Calculated properties

| Crystal | Space group | Functional | Volume [Å³/atom] |
|---|---|---|---|
| TaPt | P4/nmm | DFT-PBEsol | 16 |